DFT results

Si-site As at the Σ11 symmetric tilt grain boundary with (113) boundary plane and [11̄0] tilt axis in fluorite NiSi₂, solute swapped for a Si atom 3.1 Å from the plane of the boundary, one per 0.72 nm² of boundary area by r2SCAN (remark: not checked against measurements) => impurity segregation energy with respect to a substitutional lattice site in bulk NiSi₂ (negative if bound) -0.23 eV